Simulation summary

Q: What does r2SCAN give for vanadium substituting for Al in Ga$_{7}$AlAs$_{8}$ [F$\bar{4}$3m] (ordered alloy)?
A: The distance from the V atom to its nearest neighbour, As (charge 0) is 2.46 Å, the displacement of the V atom from the lattice site (charge 0) is 0.04 Å, the distance from the V atom to its nearest neighbour, As (charge -1) is 2.47 Å and the displacement of the V atom from the lattice site (charge -1) is 0.10 Å.